Calculated properties

Ti3GeO8 (Cm) | revPBE (remark: doubtful) | electron band mass 0.87 m_e
MgPbHfTiO6 (Amm2), at 6 gigapascals | optB88-vdW | electron band mass 0.91 m_e
Si2N2O (Cmc21), +2.4% biaxial strain in the (010) plane | PBEsol | electron band mass 0.45 m_e
rutile TiO2 | PBE (remark: doubtful) | electron band mass 0.87 m_e; vs experiment: TiO2 (anatase, I41/amd): electron mass = 1 m_e (approximate)
TiWO5 (Cc), +0.8% equibiaxial strain in (100) | PBE+U | electron band mass 1.32 m_e
Cu2ScGaO4 (P-3m1) | r2SCAN | electron band mass 0.50 m_e
TeMoO6 (I4/m) | revPBE | electron band mass 0.32 m_e
HfGeO4 (I-4m2) | PBEsol | electron band mass 0.51 m_e
YAlN2 (Ima2) | PBE | electron band mass 0.26 m_e
ordered RbBr0.75Cl0.25 (Pm-3m) | PBE | electron band mass 0.40 m_e
Pb2GaNbO6 (Amm2) | PBEsol (remark: doubtful) | electron band mass 2.18 m_e
ScTaO4 (I-4m2) | vdW-DF2 (remark: doubtful) | electron band mass 0.51 m_e